Q: What does GGA-PBEsol give for Si-substituted wurtzite Zn0.67Mg0.33O (cation-site fraction 2.08%) with compensating cation vacancies (cation-site fraction 2.08%) (fully relaxed Zn30Mg16SiO48 supercell, one special quasi-random structure) (remark: the same calculation in r2SCAN+rVV10 missed its lab check)?
A: The εxx^∞ (x ⊥ c) is 4.04 and the ε∞ (E ∥ c) is 4.13.

Q: What does HSE give for GaN (wurtzite), Zn content 37.5% and W content 12.5% of cation sites (fully relaxed Ga24Zn18W6N48 supercell, one special quasi-random structure) (remark: the same calculation in r2SCAN+rVV10 missed its lab check)?
A: The εxx^∞ (x ⊥ c) is 5.95 and the ε∞ (E ∥ c) is 6.30.